With BEEF-vdW, we obtain for Mn2Ge [P6_3/mmc] (moments aligned ferromagnetically) an atomic volume of 13.0 Å³/atom. With PBEsol+DMFT, we obtain for Fe2CoPd8 [C2/m] a calculated energy gap of 0.00 eV. Calculations on PbBi2S4 [R-3m] (ε_biax = -1% in the (0001) plane) with HSE06 yield a calculated smallest valence-to-conduction band gap at the same k-point of 1.386 eV. Calculations on Mg2SnS2Te [P3m1] with r²SCAN yield an atomic volume of 22.7 Å³/atom. With DD-RSH-CAM, we obtain for C3H9ClSi [P2_1/m] (at p = 1.5 GPa) a calculated smallest valence-to-conduction band gap at the same k-point of 9.818 eV. With rev-vdW-DF2, we obtain for α-MoB2 [P6/mmm] a N(E) within ~0.2 eV of EF of 0.503 states/eV per atom, an average Fermi velocity of 6.422 10⁵ m/s, a Voigt–Reuss–Hill shear modulus of 167.9 GPa, a VRH Young's modulus of 424.8 GPa, an elastic modulus C11 of 595.0 GPa and an elastic modulus C12 of 127.8 GPa. When MoB2 (phase not stated) is measured, the Young's modulus is 569 GPa. With PBEsol, we obtain for Ba3Sr3Pb2SbGe3 [C2] (+2% (010) biaxial strain, out-of-plane dimension fixed) a N(E) within ~0.4 eV of EF of 0.558 states/eV per atom, an E_strained − E_unstrained of 6.792 meV/atom and a mean in-plane stress (negative in compression) of 1.531 GPa. Calculations on TlIBr6 [R-3m] with r2SCANh yield a calculated smallest valence-to-conduction band gap at the same k-point of 2.081 eV.